DFT results

[RPBE on rescaled r2SCAN geometries] orthorhombic Ni2Si (Pnma, No. 62), Br bound to the Ni vacancy, the lowest of the inequivalent Ni sites, Br next to 9 Ni and 1 Si, one Si atom moved from its own site to a site of Ni, including the vacancy's formation, Br taken from Br2 gas, removed Ni referred to the pure element (remark: not checked against measurements): energy of solution ΔE_sol (ZPE not included) = 5.67 eV, ΔE_sol (with r2SCAN ZPE correction) = 5.69 eV
[ωB97M-V//ωB97X-D3(BJ)] gas-phase dissociative ionization e⁻ + Y(NEtMe)2(OH) → Y(NEtMe)(OH) + NEtMe⁺ (rearranged) + 2 e⁻ (remark: not checked against measurements): thermochemical threshold Eth(0 K) = 8.72 eV
[HISS] wurtzite GaN, V_Ga-Si_Ga pair, net spin 1 μB at charge -1 and 0 μB at charge -2 (remark: such values missed their lab check): classical (Franck-Condon) emission energy for radiative electron capture at charge -1 = 1.00 eV, vertical absorption energy for exciting an electron from the defect at charge -2 to the conduction band = 2.45 eV, vertical emission energy for radiative hole capture at charge state -2 = 1.61 eV, vertical optical ionization energy, hole to the valence band, initial charge state -1 = 3.06 eV
[transition-state theory on PBEsol with r2SCAN+rVV10's prefactor] single antimony adatom at a close-packed step of Au(100) (remark: the same calculation in r2SCAN+rVV10 missed its lab check on barriers): per-path rate constant for hopping along the foot of the step at 25 °C = 19000 s⁻¹, per-path rate constant for hopping along the foot of the step at 100 °C = 820000 s⁻¹, per-path rate constant for hopping along the foot of the step at 250 °C = 6e+07 s⁻¹, per-path rate constant for hopping along the foot of the step at 400 °C = 6.5e+08 s⁻¹
[PBEsol ΔSCF on r2SCAN+rVV10 geometries] (111) surface of TiN with a full NH overlayer where the next nitrogen layer would lie, surface N atom (bonded to H, and to C of the adsorbate; accepting 2 H bonds from N; 2.0 Å above the adsorbate-free surface's top heavy atom) beside reacted CO2 (turned into CHNO2 (with NH from the slab, on Ti)), coverage 1.08 per nm² (remark: its lab check passed, but had no case like this; an idealized termination; other products may be lower; the hole is probably overscreened in this small cell): N 1s BE (vs. EF, one-point calibration to experiment) = 397.68 eV, ΔEB(N 1s) relative to the substrate line = 0.24 eV
[B3LYP-D4/C-PCM] first transition state in the aqueous cleavage of the Si-O bond of Si(CH3)(OH)2-OSi(OH)3 (a cluster model of a low-k organosilicate) by HF2⁻ with NH4⁺, 3 further explicit waters, etchant at 1 mol/L, its parts already together, associative path; at this point: Si-F forms and 2 H transfers: Si–O(leaving group) distance = 1.651 Å, unsigned wavenumber of the imaginary mode = 155 cm⁻¹, Si-F distance (forming bond) = 2.155 Å, angle θ between the incipient bond and the bond to the leaving group (LG) = 85 deg
[HSE06 ΔSCF on r2SCAN+rVV10 geometries] bare monoclinic HfO2(001), O atom (bonded to H and C, and to Hf of the surface; donating an H bond to O) of intact adsorbed hexafluoroacetylacetone (enol), coverage 0.95 per nm² (remark: its lab check passed, but had no case like this; the surface is metastable, as it has a lower form; at best metastable, as a reacted form is lower; a bond of the surface opens): O 1s binding energy (referenced to the vacuum level of the adsorbate-free surface, calibrated to one measured line) = 538.50 eV, ΔEB(O 1s) relative to the substrate line = 2.46 eV
[B2GP-PLYP-D3(BJ)//ωB97X-D3(BJ)] gas-phase electron-impact process WCl5·thf + e⁻ → WCl5 + thf⁺ + 2 e⁻, thf: tetrahydrofuran (remark: not checked against measurements): thermochemical threshold Eth(0 K) = 10.51 eV
[r2SCAN+rVV10] (0001) face of alpha-quartz SiO2 bearing 9.7 geminal silanols per square nanometer, etch step (*O)SiF3 + CH3F(g) → *OCH3 + SiF4(g) (CH3F breaking the last Si-O back bond; once the site has reacted with 1 HF), 1.44 nm² cell: E_HOMO (slab, before reaction, vs. vacuum) = -8.18 eV, lowest unoccupied level of the slab relative to the vacuum level before reaction = -1.93 eV
[HSE06] Si dangling bond (backed by two Si and one O) with added NH2 near the interface of SiO2 on Si0.75Ge0.25(001) strained to Si, 0.8 Å into the Si0.75Ge0.25 from interface 2 (remark: one site in one model; shallow levels aren't counted; a lower structure may be missing; its depth differs with its charge): equilibrium defect charge state across the full band gap of Si0.75Ge0.25 = 0.00 e
[r2SCAN-D4/SMD//B3LYP-D4] HF-mediated Ga–As bond scission in the GaAs model cluster Ga(OH)2(H2O)-AsH2 in water, no further explicit waters, etchant at 1 mol/L, a path on which the metal first binds the new group (remark: this method missed its lab check; the change with temperature is unreliable; the metal has fewer neighbors than in many solids, so may react far more easily than its film; the metal may hold too few waters; ωB97M-V's barriers on metals are below measured ones): decadic logarithm of the Eyring–Polanyi rate per bond in s⁻¹ at 80 °C with etchant at 1 mol dm⁻³ = 1.9
[PBEsol on r2SCAN geometries] NbN (P-6m2), Zn migration by the vacancy mechanism, on N's site, paired with a vacancy of N (remark: not checked against measurements): Eb(solute–vacancy), with Eb > 0 for attraction = 0.58 eV
[HSE06] 3C-SiC (F-43m), interstitial N, net spin 1 μB at charge 0 and 0 μB at charge -1: (0/-) thermodynamic transition level above the valence band edge = 2.18 eV, (0/-) thermodynamic transition level below the conduction band edge = 0.05 eV
[HSE06-D3(BJ)//r2SCAN+rVV10] hydrogen-passivated Si0.5Ge0.5(100)-2×1 surface with a single H bonded to every dimer atom, etch step (*Si)GeF3 + HF(g) + H2O(g) → *SiH + GeF4(g) + H2O(g) (HF breaking the last Ge-Si back bond, with H2O as the proton's relay; once the site has reacted with 2 HF), at the Ge that starts bonded to F at 1.73, F at 1.75, F at 1.75 and Si at 2.39 Å, whose 2.39 Å bond breaks, 1.22 nm² cell (remark: not checked against measurements; may include the relief of strain in an etched pit; one random arrangement of the alloy): relative energy of the separated products (separated reactants = 0) = 0.32 eV, reaction energy from separated reactants to adsorbed products = -0.49 eV, E(both gaseous products desorbed) − E(both adsorbed) = 0.81 eV
[ωB97M-V//r2SCAN+rVV10] Ge(100)-(2×1), with one H on each dimer atom, reaction Ge-H* + SiH2(NEt2)2 → Ge-NEt2* + SiH3(NEt2) (ligand's swap with surface hydrogen), 1.28 nm² cell (remark: not checked against measurements): adsorption energy before reaction, E(adsorbed) − E(separated) = -0.78 eV, reaction energy after desorption of the gaseous product, relative to the separated reactants = 0.50 eV, reaction energy from separated reactants to adsorbed products, before desorption = -0.09 eV, ΔE_des of the gaseous product = 0.60 eV
[LAK ΔSCF on r2SCAN geometries] TiN(111)–orthorhombic Hf0.5Zr0.5O2–TiN(111) sandwich structure with its oxygen content raised by 5.6 atoms/nm², O atom (bonded to 2 Ti at 2.02 Å and 2 Zr at 2.08 to 2.80 Å; 2.3 Å from the defect's centre; 1.4 Å outside the electrode's outer plane that the polarization points away from) at interstitial F (2.1 Å into the orthorhombic Hf0.5Zr0.5O2 from the electrode's outer plane that the polarization points away from) in a stack (remark: atoms' shifts narrowly missed their lab check; one small model of the interface; the oxide has a head-to-head domain wall; the shift's zero is unsure by a few tenths of an eV): O 1s binding-energy shift relative to the defect-free orthorhombic Hf0.5Zr0.5O2 mean line, 3–5.5 Å from the metal interface = -1.36 eV
[r2SCAN with HSE06 band edges] cubic Al3InP4 (P-43m, No. 215), Cr_In, an ordered alloy, in the growth that favours it most, with chemical potentials relative to the elements of -0.4 eV for Cr and 0 eV for In (remark: not checked against measurements): formation energy (charge +1, Fermi level at VBM) = 0.83 eV, formation energy (charge 0, Fermi level at VBM) = 1.60 eV, formation energy (charge -1, Fermi level at VBM) = 3.12 eV, formation energy (charge -2, Fermi level at VBM) = 5.37 eV, formation energy (EF = Eg/2) = 1.60 eV
[harmonic transition-state theory on rev-vdW-DF2] reaction Co(acac)2* → Co(CH3C(O)CHC(CH2)O)(acac)* + H* on Co/Si-terminated CoSi(100) precovered with 10.2 H per nm², 1.56 nm² cell, acac: acetylacetonate (remark: this method missed its lab check on clean surfaces' barriers; may be too fast, as any rise to the separated fragments isn't counted): log10(kf/s⁻¹) at 200 °C = -0.7, log10(kf/s⁻¹) at 300 °C = 1.5, log10(kf/s⁻¹) at 400 °C = 3.0, log10 of the reactive sticking coefficient at 300 °C, neglecting site blocking by the layer = -4.7
[r2SCAN-D4//ωB97X-D3(BJ)] gaseous Se(NHMe)(NEtMe), name: (ethylmethylamido)(methylamido)selenium (remark: not checked against measurements; the ion is at best metastable): ionization energy (adiabatic) = 6.95 eV, adiabatic electron affinity EA_ad (anion fragments into a weakly bound complex) = 0.03 eV, vertical detachment energy (VDE) of the anion as a loosely bound fragment complex = 2.04 eV
[rev-vdW-DF2//r2SCAN+rVV10] bare a-Al2O3, etch step CH3Cl(g) → CH3 (on 1 O) + Cl (on 1 Al), with the surface's O-Al and O-Al formed, and O-Al parted (CH3Cl breaking its C-Cl bond), 1.11 nm² cell (remark: not checked against measurements; one patch of a glass that a learned potential made): E_ads = E(surface + reactant) − E(surface) − E(reactant) = -0.77 eV, energy of the product state with respect to the non-interacting reactants = -1.54 eV
[r²SCAN] Fd-3m Ge_(1−x)Zn_x with x = 1.56% (6.8×10²⁰ substitutional Zn atoms per cm³), periodic array of neutral dopants, at the undoped r2SCAN lattice, conduction band edge taken at L (remark: not checked against measurements): Δ(EV − EF) due to SOC for the undoped host with rigid bands at the same hole concentration p = 0.092 eV
[r²SCAN] amorphous In-Ga-Zn oxide (In:Ga:Zn = 1:3:2), O atom (bonded to 1 In, 1 Ga and 2 Zn; 3.75 Å from the defect) at interstitial H (charge +1; as a hydroxyl; nearest metals Ga at 2.3 Å, Ga at 2.4 Å, Zn at 2.5 Å, Zn at 2.9 Å and Ga at 3.1 Å) (remark: such values missed their lab check; a learned potential made the glass; includes a lasting rearrangement of the glass): nuclear quadrupole coupling constant C_Q of ¹⁷O = 2.53 MHz, asymmetry parameter η of the electric field gradient tensor = 0.62
[HSE06 + one-dimensional multiphonon theory] cubic Y2O3 (Ia-3, No. 206), Bi_Y, on the Y site with 6 O neighbours at a mean 2.28 Å, net spin 0 μB at charge 0 and 1 μB at charge -1 (remark: one charge is never the lowest (negative U); such values missed their lab check badly, and real capture can be far faster): direct non-radiative multiphonon capture cross-section for electrons at 300 K, defect initially in charge state 0 = 3.9e-15 cm², direct non-radiative multiphonon capture cross-section for electrons at 150 K, defect initially in charge state 0 = 5.8e-15 cm², direct non-radiative multiphonon capture cross-section for electrons at 450 K, defect initially in charge state 0 = 3e-15 cm², nonradiative electron capture coefficient at 300 K, direct multiphonon emission, for a center initially in charge state 0 = 6.3e-08 cm³/s, apparent activation energy for thermally activated electron capture, from σn(T) near 300 K, capture at charge 0 = -0.02 eV
[r²SCAN] beta-Ga2O3, H_i-N_O pair, on the O site with 3 Ga neighbours at a mean 1.87 Å, net spin 1 μB at charge +1 and 0 μB at charge 0, in a metastable form at charge 0 (remark: one charge is never the lowest (negative U); such barriers missed their lab check, and real ones can be far lower): classical activation energy for electron capture at charge +1, from the CC diagram = 0.01 eV, nonradiative electron capture barrier in the Marcus approximation, charge state +1 before capture = 0.01 eV
[PBEsol] a 4-atom Sb cluster on bare wurtzite ZnO(10-10), lowest form found, unreacted with the surface (remark: the same calculation in r2SCAN+rVV10 missed its lab check; the flat form isn't level): average adatom–adatom binding energy per atom of the cluster, isolated-adatom reference (positive = attractive) = 1.12 eV, reaction energy for cluster(N) → cluster(N−1) + isolated adatom, all adsorbed = 1.55 eV, E_bind per atom, free-atom reference (positive = stable) = 2.96 eV, energy to split into supported clusters of 2 and 2 atoms = 0.70 eV
[LC-ωPBE-D3(BJ)/SMD//B3LYP-D4] Si–Ge bond cleavage in SiH2(GeH3)-GeH3 (a cluster model of SiGe) by aqueous F⁻ in the presence of NH4⁺, 3 further explicit waters, etchant at 1 mol/L, its parts already together, associative path (remark: this method missed its lab check; no saddle was found, so a constrained structure stands in for it; in ωB97M-V/SMD it lies below a neighboring minimum, so is no barrier from that side): ΔG of TS2 vs. separated reactants (Si–Ge cleavage, 25 °C) = 91.8 kJ mol⁻¹
[r2SCAN on HSE06 geometries] orthorhombic Si2N2O (Cmc2_1, No. 36), Al_Si-Al_Si pair, charge +1, spin 3/2, about C1 symmetry, nucleus: Si with 1 O at 1.61 Å and 3 N at 1.70 to 1.77 Å, 3.51 Å from the atom with the most spin (remark: the isotropic part lacks core polarization): Fermi-contact hyperfine coupling a for silicon-29 = 8.12 MHz, anisotropic HF interaction constant b for ²⁹Si (defined by A∥ = a + 2b) = -0.14 MHz
[HSE06] hexagonal GeO2, F_O, net spin 1 μB at charge 0 and 0 μB at charge -1, in a metastable form at charge 0 (remark: one charge is never the lowest (negative U); it has rearranged away from the named sites; the carrier moves to other atoms on the way, and a lower barrier may exist; one vibration describes it poorly; such barriers missed their lab check, and real ones can be far lower): ΔEb for hole capture, q = -1 (classical, from potential energy curves along the configuration coordinate) = 0.89 eV, Marcus barrier for hole capture in charge state -1 = 0.26 eV
[ωB97X-D3(BJ)] reactant complex of the gas-phase abstraction Ti(CH3)2Cp2 + OH → Ti(CH2)(CH3)Cp2 + H2O, doublet: scissile C–H bond distance = 1.10 Å, Mayer bond index of the C-H bond that the reaction cleaves = 0.92, d(O–H) for the bond formed by the reaction = 3.06 Å, Mayer bond order (MBO) of the O–H bond created during the reaction = 0.00
[LAK on r2SCAN geometries] amorphous 1:2:1 indium-gallium-zinc oxide, O atom (bonded to 2 Ga and 1 Zn; 3.34 Å from the defect) at interstitial H (charge -1; as H on metal; nearest metals In at 1.7 Å, Ga at 2.5 Å, Ga at 3.1 Å, Ga at 3.1 Å and In at 3.2 Å) (remark: such values missed their lab check; a learned potential made the glass; usually not the lowest form at this charge): nuclear quadrupole coupling constant C_Q of ¹⁷O = 5.38 MHz
[HSE06] rutile SnO2, In_Sn-In_Sn pair, charge 0, spin 1, about Cs symmetry, nucleus: Sn with 6 O at 2.01 to 2.18 Å, 3.96 Å from the atom with the most spin (remark: the isotropic part lacks core polarization): isotropic component of the tin-119 hyperfine tensor = 51.3 MHz, anisotropic ¹¹⁹Sn hyperfine coupling constant b (A∥ = a + 2b) = 2.17 MHz
[PBEsol on HSE06 geometries] diamond cubic Si (Fd-3m, No. 227), Ni_i-In_Si pair, charge 0, spin 1/2, about Cs symmetry, nucleus: Ni with 5 Si at 2.27 to 2.37 Å and 1 In at 2.53 Å, part of the defect and with the most spin: local spin population from Voronoi analysis = 0.153 electrons